r2SCAN+U+rVV10 gives vacancy-ordered double perovskite Cs2CrI6 a states at the Fermi level of 0.87 per eV per atom. r²SCAN predicts that Tb3OsO7 [No. 63] has a shear modulus of 88.8 GPa, a Young's modulus of 224 GPa, a Poisson ratio of 0.26, a density of 9.11 g/cm³, a hydrostatic bulk modulus of 153 GPa and a universal anisotropy index of 0.26. r2SCAN+rVV10 predicts that RbErTe4 [No. 125] has a nearest neighbours (Te–Te) of 2.80 Å, a nearest neighbours (Er–Te) of 3.17 Å and a nearest neighbours (Rb–Te) of 3.73 Å. r²SCAN gives Y2Pt3GaSi4 [P-4m2] a mean Bader charge (Y) of 1.78 e, a mean Bader charge (Pt) of -2.13 e, a mean Bader charge (Ga) of 0.13 e and a mean Bader charge (Si) of 0.68 e. r²SCAN gives Ti2Ta4W [No. 2] a mean Bader basin volume (Ti) of 11.8 Å³, a mean Bader basin volume (Ta) of 19.4 Å³ and a mean Bader basin volume (W) of 20.8 Å³. r²SCAN predicts that Ag7Au2In2Sn [No. 44] has a nearest neighbours (Au–In) of 2.79 Å, a nearest neighbours (Ag–Au) of 2.83 Å, a nearest neighbours (Ag–In) of 2.84 Å, a nearest neighbours (Ag–Ag) of 2.86 Å and a nearest neighbours (Ag–Sn) of 2.92 Å. r²SCAN gives ErAgS2 [I41md] (remark: 4f levels left out) a gap slope with pressure of 8.3 meV/GPa, a computed gap slope with log volume of -0.57 eV and a hydrostatic bulk modulus of 68.9 GPa. r²SCAN predicts that La3Ga2Si [No. 62] has a formation energy of -0.7 eV/atom.